compound & space group & system & theory & remark & result \\
\hline
H⁺ fragment ion production via e⁻ + Si$_2$HCl$_5$ → Si(SiCl$_3$)Cl$_2$ + H⁺ + 2e⁻ in the gas phase & - & parent molecule: pentachlorodisilane & r2SCAN-D4//ωB97X-D3(BJ) & not checked against measurements & thermochemical threshold energy at 0 K 17.14 eV \\
aqueous cleavage of the Si-O bond of Si(OH)2-O in the ring Si(OH)2O(SiH2O)3 (a cluster model of SiO2) by H3PO4 & - & explicit solvation by 3 further H2O, 1 mol dm⁻³ etchant, by an associative mechanism & ωB97M-V/C-PCM//B3LYP-D4 & this method missed its lab check & Gibbs energy barrier at 25 °C (largest rise from the reactants or any minimum reached first) 77.1 kJ/mol; log10 of the Eyring rate per bond in s⁻¹ (25 °C, 1 mol/L of etchant) -0.7 \\
Y-doped wurtzite Ga$_{0.75}$Sc$_{0.25}$N with Y on 12.5% of cation sites & - & zero pressure, one Ga$_{30}$Sc$_{12}$Y$_6$N$_{48}$ SQS, single-domain state & r2SCAN+rVV10 & not checked against measurements & piezoelectric constant e33 2.24 C/m²; piezoelectric constant e31 -0.63 C/m²; piezoelectric constant e15 -0.26 C/m²; piezoelectric constant e31,f of a clamped film -2.00 C/m² \\
Si & - & Tl$_\text{Si}$ center, charge 0, spin 1/2, about C3v symmetry, nucleus: Si with 4 Si at 2.35 to 2.36 Å, 6.14 Å from the atom with the most spin, mean of 3 alike & PBEsol on HSE06 geometries & probably depends on the cell's size & net spin on the atom (in its Voronoi cell) 0.019 electrons \\
amorphous oxide of indium, gallium and magnesium, metal atomic ratio 1:1:1 & - & - & DFT-r2SCAN & a learned potential made the glass; not checked against measurements & share of Ga atoms with coordination number 4 72 %; share of Ga atoms with coordination number 5 23 %; share of Ga atoms with coordination number 6 5 % \\
atomic hydrogen bound to Ir(111) in the presence of 1.9 preadsorbed acac ligands per nm² & - & 1.61 nm² cell, acac: acetylacetonate & optB88-vdW//rev-vdW-DF2 & the same calculation in rev-vdW-DF2 missed its lab check on clean surfaces; the clean surface's cell may differ in width & change in adsorption energy from the clean surface (positive if weaker) 0.02 eV \\
interstitial F at the coincidence interface of B20 CoSi(001) with N-terminated TiN(111) & - & 1 solute per 1.15 nm², 6:15 surface unit cell match, twist angle 0°, TiN strain 1.5% and -2.4% & DFT-r2SCAN & this method missed its lab check; an idealized interface, with no sites tried inside the TiN; may not be fully relaxed; the host has moments that may be an artifact; the interface was relaxed in a higher electronic state & Rice-Wang change in the work of separation per solute atom (negative if embrittling) (solute on the TiN fracture surface) -3.30 eV; change in the work of separation per area (solute on the TiN fracture surface) -0.46 J/m² \\
clean NiSi(010) slab (Miller indices referred to the Pnma cell with b shortest) & - & O atom (bonded to O, and to Si of the surface; one of 2 alike) of intact adsorbed O2, coverage = 0.89/nm2 & r2SCAN ΔSCF on r2SCAN+rVV10 geometries & its lab check passed, but had no case like this; the thin slab distorts; the surface is metastable, as it has a lower form; at best metastable, as a reacted form is lower & core-level O 1s binding energy (from the Fermi level, calibrated to one measured line) 530.87 eV \\
the gas-phase dissociation BMe2(SiCl3) → BMe2 + SiCl3 & - & - & B2GP-PLYP-D3(BJ)//ωB97X-D3(BJ) & not checked against measurements & bond dissociation energy at 0 K 3.78 eV \\
gaseous RuI4 & - & name: ruthenium tetraiodide & CCSD(T)//ωB97X-D3(BJ) & not checked against measurements; a ground state's spin is unsure; probably a little low, as the bonds to iodine come out too short & anion vertical detachment energy 4.08 eV \\
Ta$_2$CrB$_2$ & P4/mbm & structure optimized with r2SCAN & r2SCAN + Boltzmann transport with a constant relaxation time & this method missed its lab check on Hall coefficients for a constant mean free path; a component's sign depends on the scattering that is assumed & ordinary weak-field Hall coefficient at 295 K (negative if electron-like) (field along a) -12.5 ×10⁻¹⁰ m³/C; ordinary weak-field Hall coefficient at 295 K (negative if electron-like) (field along c) -25.8 ×10⁻¹⁰ m³/C; ordinary weak-field Hall coefficient at 295 K (negative if electron-like) (averaged over directions) -16.9 ×10⁻¹⁰ m³/C \\
P42/nmc-phase Hf$_{0.5}$Zr$_{0.5}$O$_2$ whose cation sites are 6.25% Y and whose O sites are 1.56% vacant, the vacancies compensating the dopant & - & epitaxial constraint: polar phase (111), biaxial strain +1%, orientation of lowest energy for this phase, 1 SQS, Hf$_{15}$Zr$_{15}$Y$_2$O$_{63}$ & DFT (LDA) & not checked against measurements; the tetragonal cell is distorted, and is tetragonal only on average & shortest edge of the pseudocubic cell 5.049 Å; middle edge of the pseudocubic cell 5.058 Å; longest edge of the pseudocubic cell 5.131 Å \\
CH$_3$CCC(CH$_3$)O/Mo(110) adsorption system & - & - & detailed balance with unit sticking on rev-vdW-DF2 & this method missed its lab check on binding energies & log10 of the desorption rate constant in s⁻¹ (200 °C) -32.3; log10 of the desorption rate constant in s⁻¹ (300 °C) -23.1; log10 of the desorption rate constant in s⁻¹ (400 °C) -16.8 \\
solid Ag(C8H23Si3)(C11H20N2) (C8H23Si3 has SMILES CC[Si-]([Si](C)(C)C)[Si](C)(C)C, C11H20N2 has SMILES CC(C)(C)n1[c-][n+](C(C)(C)C)cc1) & - & P-1 molecular crystal with 2 formula units in the primitive unit cell & rev-vdW-DF2 & - & mean Ag-C bond length 2.154 Å; mean Ag-Si bond length 2.408 Å; shortest intermolecular H-H contact 2.03 Å; shortest intermolecular C-H contact 2.67 Å; shortest intermolecular Si-H contact 3.28 Å; shortest intermolecular Ag-C contact 3.75 Å \\
gaseous Al(Si(CH3)(OSiH3)2)(CH3CH(CH3)O)(CH3) & - & - & ωB97X-D3(BJ) & - & dipole moment 2.16 D \\
amorphous In-Ga-O with In:Ga = 1:1 & - & hydroxyl's O at an O vacancy holding two H (charge +2) & HSE06 on r2SCAN geometries & such values missed their lab check; a learned potential made the glass; some sites aren't minima in HSE06 & size of the quadrupole coupling C_Q of ¹⁷O (mean over 4 sites) 6.05 MHz; size of the quadrupole coupling C_Q of ¹⁷O (lowest of 4 sites) 5.17 MHz; size of the quadrupole coupling C_Q of ¹⁷O (highest of 4 sites) 7.36 MHz; scatter (1σ) of the size of the quadrupole coupling C_Q of ¹⁷O (over 4 sites) 0.97 MHz \\